Simulation summary

compound  case  method  remark  shortest N-Hf bond length between adsorbate and surface [Å]  shortest Zr-O bond length between adsorbate and surface [Å]  min. d(H···N), H-bond with surface O-H as the donor [Å]  largest change in d(Zr–N) from the free to the adsorbed molecule [Å]  largest change in d(C–N) from the free to the adsorbed molecule [Å]
Zr(NMe2)4 adsorbed on amorphous HfO2 with 6.7 OH per nm²  coverage 0.84 per nm², intact  r2SCAN+rVV10  one small patch, and a learned potential made the glass; at best metastable, as a reacted form is lower in r2SCAN+rVV10; a bond of the surface opens  2.32  2.17  1.90  0.233  0.023